DFT results

DFT-r2SCAN gives the Ni₅Pt₂(0 0 1) surface (space group C2/m) (slab thickness = 17.0 Å) a surface formation energy of 2.4 J/m^2.
DFT-HSE06 gives the Mo₂V₃(112̄0) surface (space group R3̄m) (slab thickness = 6.3 Å) (remark: doubtful: it includes the strain energy of another functional's geometry) a surface formation energy of 3.1 J/m^2.
DFT-r2SCAN predicts that the In₂Cu₂Sb(0 1 0) surface (space group C2/m) (slab thickness = 11.5 Å) (remark: doubtful: it includes the strain energy of another functional's geometry) has a surface formation energy of 0.7 J/m^2.
HSE12 gives the In₅Cu₂Sr(0 0 1) surface (space group C2/m) (slab thickness = 8.1 Å) (remark: doubtful: it includes the strain energy of another functional's geometry) a surface formation energy of 0.7 J/m^2.
DFT-r2SCAN predicts that the AlMn₂Mo(1 1 0) surface (space group P4/mmm) (slab thickness = 6.2 Å) (remark: doubtful) has a surface formation energy of 1.9 J/m^2.
DFT-r2SCAN gives the (010) surface of LaSbP2 (space group Cm) (11.9 Å film) (remark: doubtful: the cells may differ in a second way, such as a distortion that only some of them made, so their differences needn't come from the stated change) a surface formation energy of 0.8 J/m^2.
DFT-HSE06 gives the (100) surface of Ag2ZnIn (space group I4/mmm) (4.1 Å film) (remark: doubtful: it includes the strain energy of another functional's geometry) a surface formation energy of 0.7 J/m^2.
DFT-HSE06 gives the CuNiCo(1 1 0) surface (space group P4mm) (slab thickness = 5.2 Å) (remark: doubtful: it includes the strain energy of another functional's geometry) a surface formation energy of 1.4 J/m^2.
DFT (LDA) predicts that the Mg₃Ge₂(1 0 0) surface (space group P4₃2₁2) (slab thickness = 10.6 Å) (remark: doubtful: it includes the strain energy of another functional's geometry) has a surface formation energy of 0.7 J/m^2.
DFT (LDA) predicts that the (010) surface of InBiS2 (space group C2/m) (5.6 Å film) (remark: doubtful: it includes the strain energy of another functional's geometry) has a surface formation energy of 0.5 J/m^2.
HISS gives the AlCo₂Zr₂(0 1 0) surface (space group Immm) (slab thickness = 7.8 Å) (remark: doubtful: it includes the strain energy of another functional's geometry) a surface formation energy of 2.3 J/m^2.
DFT-HSE06 predicts that the HfEuS₃(0 0 1) surface (space group Pnma) (slab thickness = 12.9 Å) (remark: doubtful: it includes the strain energy of another functional's geometry) has a surface formation energy of 0.6 J/m^2.
DFT-PBEsol gives the ZnMo₂(101̄0) surface (space group P3̄m1) (slab thickness = 11.5 Å) a surface formation energy of 3.2 J/m^2.
DFT-HSE06 predicts that the In₃Pt₂La₃(101̄0) surface (space group P6̄2m) (slab thickness = 20.2 Å) (remark: doubtful: it includes the strain energy of another functional's geometry) has a surface formation energy of 1.1 J/m^2.
DFT-PBEsol gives the (11-20) surface of RbPtO6I (space group P312) (5.2 Å film) a surface formation energy of 0.8 J/m^2.
DFT-HSE06 predicts that the (110) surface of Pb3Sn2SeTe4 (space group I4/mmm) (12.6 Å film) has a surface formation energy of 0.1 J/m^2.
BLYP predicts that the K₂N₂F(0 1 0) surface (space group C2/m) (slab thickness = 3.8 Å) has a surface formation energy of 0.3 J/m^2.
DFT-PBEsol gives the In₄PtSr(1 1 0) surface (space group Cmcm) (slab thickness = 8.8 Å) a surface formation energy of 0.9 J/m^2.
DFT-HSE06 gives the (010) surface of HfVO4 (space group P2/c) (10.2 Å film) a surface formation energy of 0.9 J/m^2.
DFT-HSE06 gives the (100) surface of ScPd7Ga2 (space group I4/mmm) (6.0 Å film) (remark: doubtful: it includes the strain energy of another functional's geometry) a surface formation energy of 1.5 J/m^2.
DFT-PBEsol gives the Mo₄Ta₃(0001) surface (space group R3̄m) (slab thickness = 13.0 Å) a surface formation energy of 3.7 J/m^2.
MACE-MPA-0 (machine-learned potential) predicts that the CoRh₃Ru₃(112̄0) surface (space group R3m) (slab thickness = 4.0 Å) has a surface formation energy of 2.5 J/m^2.
DFT (LDA) gives the AgSbSe₃(1 0 0) surface (space group C2/m) (slab thickness = 13.6 Å) (remark: doubtful: it includes the strain energy of another functional's geometry) a surface formation energy of 0.3 J/m^2.
DFT-PBEsol gives the (110) surface of La5PtZn4 (space group P4/mmm) (10.4 Å film) (remark: doubtful: the cells may differ in a second way, such as a distortion that only some of them made, so their differences needn't come from the stated change) a surface formation energy of 0.9 J/m^2.
DFT-r2SCAN gives the CoAs₂O₆(101̄1) surface (space group P3̄1m) (slab thickness = 12.1 Å) (remark: not the ground state) a surface formation energy of 1.0 J/m^2.
BEEF-vdW gives the Ni₂ScGe₂(1 0 0) surface (space group I4/mmm) (slab thickness = 5.8 Å) (remark: doubtful: it includes the strain energy of another functional's geometry) a surface formation energy of 1.5 J/m^2.
HISS predicts that the (110) surface of RbK2P (space group Fm-3m) (14.0 Å film) (remark: doubtful: it includes the strain energy of another functional's geometry) has a surface formation energy of 0.3 J/m^2.
DFT-r2SCAN gives the CuHfSc(1 1 0) surface (space group I4mm) (slab thickness = 6.7 Å) a surface formation energy of 1.5 J/m^2.
DFT-HSE06 predicts that the (010) surface of WTi2VC4 (space group C2/m) (4.5 Å film) (remark: doubtful: it includes the strain energy of another functional's geometry) has a surface formation energy of 3.6 J/m^2.
DFT-r2SCAN predicts that the (100) surface of Zn2SiO4 (space group I-42m) (4.7 Å film) has a surface formation energy of 1.0 J/m^2.
SevenNet-0 (machine-learned potential) gives the Cu₂NiBa(112̄0) surface (space group R3m) (slab thickness = 8.3 Å) a surface formation energy of 0.8 J/m^2.
DFT-r2SCAN gives the Ca₂B₂SiO₇(1 0 0) surface (space group P4̄2₁m) (slab thickness = 3.5 Å) a surface formation energy of 1.0 J/m^2.